First-principles data

Formula & Case & Functional & Remark & Dissociation energy at 0 K [eV] \\
\hline
removal of one neutral iodine atom from GeCl$_2$I$_2$⁺ in vacuum to leave GeCl$_2$I⁺ & - & ωB97M-V//ωB97X-D3(BJ) & not checked against measurements & 0.90 \\
gas-phase dissociation InMe2(SiH3)⁻ → InMe(SiH3)⁻ + CH3 & - & ωB97M-V//ωB97X-D3(BJ) & not checked against measurements & 1.70 \\
gas-phase dissociation WCl5(OiPr)⁻ → WCl5⁻ + OiPr & - & ωB97M-V//ωB97X-D3(BJ) & not checked against measurements; far from the other functionals & 3.15 \\
gas-phase dissociation Ru(CO)2(PMe3)⁻ → Ru(CO)2⁻ + PMe3 & - & ωB97M-V//ωB97X-D3(BJ) & not checked against measurements & 1.54 \\
the gas-phase dissociation SiF2(NEt2)⁺ → SiF(NEt2)⁺ + F & - & ωB97M-V//ωB97X-D3(BJ) & not checked against measurements & 6.01 \\
dissociation of SnF$_4$⁻ into SnF$_3$⁻ and F in the gas phase & - & ωB97M-V//ωB97X-D3(BJ) & not checked against measurements & 2.85 \\
gas-phase fragmentation of the SF$_3$Br⁻ anion to Br⁻ and neutral SF$_3$ & - & ωB97M-V//ωB97X-D3(BJ) & not checked against measurements & 0.99 \\
gas-phase dissociation Zr(NMe2)⁻ → Zr + NMe2⁻ & - & ωB97M-V//ωB97X-D3(BJ) & not checked against measurements; an atom's spin-orbit lowering may be too small & 3.38 \\
gas-phase dissociation MoOCl(OtBu)⁻ → MoOCl⁻ + OtBu & - & ωB97M-V//ωB97X-D3(BJ) & not checked against measurements; a ground state's spin is unsure & 4.31 \\
the gas-phase dissociation SbOBr⁻ → SbO + Br⁻ & - & ωB97M-V//ωB97X-D3(BJ) & not checked against measurements & 1.58 \\
gas-phase fragmentation of precursor ion AlCl(OH)⁺ to product ion AlCl⁺ and neutral OH & - & ωB97M-V//ωB97X-D3(BJ) & not checked against measurements & 5.04 \\
Fe(C$_4$H$_6$) + CO⁺ product channel in the gas-phase dissociation of Fe(C$_4$H$_6$)(CO)⁺ & ligand: butadiene & ωB97M-V//ωB97X-D3(BJ) & not checked against measurements & 9.31 \\